Crystal, System, Method, Remark, "O K-edge XANES peak height (absolute cross section, peak 1 of 4) [Mb]", σ_abs at O K-edge peak 2 of 4 [Mb], Photoabsorption cross-section σ at the 3rd of 4 O K-edge peaks [Mb], Absolute height of the 4th of 4 oxygen K-edge XAS peaks [Mb]
a-InGaZnO4 cooled at a rate of 270 × 10¹² K/s, "O atom (neighbours Zn at 1.96 Å (which has 4 O), Zn at 1.98 Å (4 O), In at 2.05 Å (4 O); 2.93 Å from the defect) at an O vacancy (charge +2; the missing O was bonded to 1 In and 2 Zn; nearest metals Zn at 1.9 Å, Zn at 2.3 Å, In at 2.4 Å, Zn at 3.3 Å and In at 3.3 Å), spectrum broadened by 1 eV, photon energies calibrated using the experimental ZnO peak", r2SCAN with a full core hole, not checked against measurements; a learned potential made the glass, 0.83, 0.68, 0.53, 0.51